| Compound | Symmetry | System | Method | Volume [A^3/atom] |
|---|---|---|---|---|
| As4 Ba1 Mg2 Sr2 | No. 12 | - | r2SCANh | 28 |
| Al3 Ga2 O8 | No. 12 | +1% (010) biaxial strain | PBEsol | 10 |